Calculated properties

compound & symmetry & system & functional & result \\
\hline
chalcopyrite CuGaSe2 & I-42d & holes & HSE06 + spin-orbit coupling & thermopower at 300 K for a doping level of 1e+18 cm⁻³ 453 μV/K; thermopower at 300 K for a doping level of 1e+19 cm⁻³ 270 μV/K; thermopower at 300 K for a doping level of 1e+20 cm⁻³ 133 μV/K; thermopower at 300 K for a doping level of 1e+21 cm⁻³ 54 μV/K \\
BiInAl₂S₆ & C2/c, monoclinic & electrons in the conduction band & r2SCAN + spin-orbit coupling & thermopower at 300 K for a doping level of 1e+18 cm⁻³ -541 μV/K; thermopower at 300 K for a doping level of 1e+19 cm⁻³ -344 μV/K; thermopower at 300 K for a doping level of 1e+20 cm⁻³ -161 μV/K; thermopower at 300 K for a doping level of 1e+21 cm⁻³ -31 μV/K \\
ZnSnF₆ & R3̄, rhombohedral & electrons in the conduction band & r2SCAN + spin-orbit coupling & thermopower at 300 K for a doping level of 1e+18 cm⁻³ -415 μV/K; thermopower at 300 K for a doping level of 1e+19 cm⁻³ -223 μV/K; thermopower at 300 K for a doping level of 1e+20 cm⁻³ -74 μV/K \\
clinopyroxene CaMgGe₂O₆ & - & electrons in the conduction band & HSE06 + spin-orbit coupling & thermopower at 300 K for a doping level of 1e+18 cm⁻³ -375 μV/K; thermopower at 300 K for a doping level of 1e+19 cm⁻³ -187 μV/K; thermopower at 300 K for a doping level of 1e+20 cm⁻³ -56 μV/K \\